{"formula": "In3Pd2Ba", "sg": "P6/mmm", "case": "spin-orbit: if heavy", "xc": "isotropic Eliashberg theory in r²SCAN", "superconducting T_c within the isotropic approximation to Eliashberg theory [K]": 3.1}
{"formula": "L12 Al3Sc", "xc": "isotropic Eliashberg theory in r²SCAN", "superconducting T_c within the isotropic approximation to Eliashberg theory [K]": 0.0}
{"formula": "BaAg4Ge2", "sg": "R-3m", "case": "spin-orbit: if heavy", "xc": "isotropic Eliashberg theory in r²SCAN", "superconducting T_c within the isotropic approximation to Eliashberg theory [K]": 1.7}
{"formula": "Cu3SbSe4", "sg": "I-42m", "xc": "isotropic Eliashberg theory in r²SCAN", "superconducting T_c within the isotropic approximation to Eliashberg theory [K]": 0.0}
{"formula": "Ba2CuZn", "sg": "P63/mmc", "xc": "isotropic Eliashberg theory in r²SCAN", "superconducting T_c within the isotropic approximation to Eliashberg theory [K]": 0.4}
{"formula": "Zr3Hf4N8", "sg": "C2/m", "xc": "isotropic Eliashberg theory in r²SCAN", "superconducting T_c within the isotropic approximation to Eliashberg theory [K]": 3.2}
{"formula": "Sc2ZnO2", "sg": "I4/mmm", "xc": "isotropic Eliashberg theory in r²SCAN", "superconducting T_c within the isotropic approximation to Eliashberg theory [K]": 0.0}
{"formula": "MoZrP", "sg": "P4/nmm", "xc": "isotropic Eliashberg theory in PBEsol", "superconducting T_c within the isotropic approximation to Eliashberg theory [K]": 2.5}